Simulation summary

compound  space group  system  method  magnetic moment [Bohr magnetons per atom]
Co8Al3Si5  P1  -  DFT (r2SCAN)  0.30
FeCo2Ni  P4mm  (110) surface, 5.2 Å film  DFT (r2SCAN)  1.83
Fe3CoB2  Fmm2  -  DFT (PBEsol)  0.99
(1 1 0)-oriented ZrNb4Mn5 surface  P4/mmm  film 4.3 angstroms in thickness  DFT (LDA)  0.50